First-principles data

With r²SCAN, we obtain for Ga<sub>2</sub>Co<sub>2</sub>SrB (P4/mmm, #123) a wavelength of the dip in R(λ) of 610 nm and a reflectance at the dip minimum of 38 %. Calculations on Ba4Pd3Ga (Pmm2) with r²SCAN yield a V/N of 32 Å^3/atom.